PBEsol + Kubo-Greenwood gives randomly placed interstitial O atoms in Mo3Si (Pm-3n) (6.2 per 100 lattice sites, atoms at rest, averaged over directions) (remark: not checked against measurements; the interstitials may not be on their most stable site; another site could change it twofold or more; not fully relaxed) a ρ0 of 71.0 μΩ-cm and a residual resistivity per unit defect concentration of 11 μΩ cm per % of sites. r2SCAN + Kubo-Greenwood on PBEsol geometries gives randomly distributed Pd_Cu substitutional defects in copper dialuminide (I4/mcm) (11.9 per 100 lattice sites, or 36% of the Cu sites, atoms at rest, averaged over directions) a ρ0 of 9.9 μΩ-cm and a residual resistivity per unit defect concentration of 0.83 μΩ cm per % of sites. PBEsol + Kubo-Greenwood gives randomly placed Ni atoms on Al sites in Al3Sc (Pm-3m) (12.0 per 100 lattice sites, or 16% of the Al sites, atoms at rest, averaged over directions) a ρ0 of 89.3 μΩ-cm and a residual resistivity per unit defect concentration of 7.4 μΩ cm per % of sites. r2SCAN + Kubo-Greenwood on PBEsol geometries gives randomly placed Zr atoms on Ti sites in TiSi2 (Fddd) (6.2 per 100 lattice sites, or 19% of the Ti sites, atoms at rest, averaged over directions) (remark: the extrapolation to zero broadening is over 20% unsure; unreliable and perhaps mostly an artifact, as the method gives even the perfect crystal a sizable resistivity) a ρ0 of 3.4 μΩ-cm and a residual resistivity per unit defect concentration of 0.55 μΩ cm per % of sites. PBEsol + Kubo-Greenwood gives randomly placed Mo atoms on W sites in W (Im-3m) (12.0 per 100 lattice sites, atoms at rest, averaged over directions) (remark: the extrapolation to zero broadening is over 20% unsure; may be somewhat high, as the method gives the perfect crystal a resistivity too; spin-orbit coupling, which is left out, would probably raise it) a ρ0 of 0.81 μΩ-cm and a residual resistivity per unit defect concentration of 0.068 μΩ cm per % of sites. LDA + Kubo-Greenwood on PBEsol geometries predicts that randomly distributed Hf_Mo substitutional defects in molybdenum (Im3̄m) (3.0 per 100 lattice sites, atoms at rest, averaged over directions) has a ρ0 of 3.8 μΩ-cm and a residual resistivity per unit defect concentration of 1.3 μΩ cm per % of sites. PBEsol + Kubo-Greenwood gives randomly distributed Ga_Al substitutional defects in aluminum (Fm3̄m) (5.8 per 100 lattice sites, atoms at rest, averaged over directions) (remark: the extrapolation to zero broadening is over 20% unsure) a ρ0 of 1.1 μΩ-cm and a residual resistivity per unit defect concentration of 0.19 μΩ cm per % of sites.